Calculated properties

r2SCAN with HSE06 band edges gives arsenic replacing sulfur (AsS) in CuPt₂S₄ in P2/m (site 2n at 0.24 0.5 0.78) an E(0/-) - E_VBM of 0.03 eV and an E_CBM - E(0/-) of 0.87 eV.